DFT results

When the neutral P self-interstitial (P_i) in Ga3PAs2 in #44 (30-atom simulation cell, with respect to the elemental phases) is calculated with PBEsol+D3(BJ) (remark: doubtful: it includes the strain energy of another functional's geometry), the defect formation energy is 2.91 eV.
When a neutral Te-on-Se antisite (site 1 of 3) in a sheet of InSb3Se3Te3 (20-atom cell, from the pure elements) is calculated with optB88-vdW (remark: doubtful: it includes the strain energy of another functional's geometry), the defect formation energy is 0.38 eV.